Computed values

| Formula | Symmetry | System | Theory | Result |
|---|---|---|---|---|
| CH4N2Se | Pmc21 | +1.8% shear strain between [100] and [001] | HISS | calculated minimum direct band gap 4.478 eV; harmonic mean of the directional hole effective masses 1.113 m_e |
| Zr4Ni | #69 | at the lattice parameters of Nb4Ni | DFT (PBEsol) | electronic density of states near the Fermi level (within about 0.2 eV) 1.122 states/eV per atom |
| Pt3PdGe4 | #6 | at the lattice parameters of Pt3NiGe4 | DFT (PBEsol) | K0 198 GPa |
| Al3Se2 | #166 | - | r2SCAN meta-GGA | electronic density of states near the Fermi level (within about 0.2 eV) 0.283 states/eV per atom |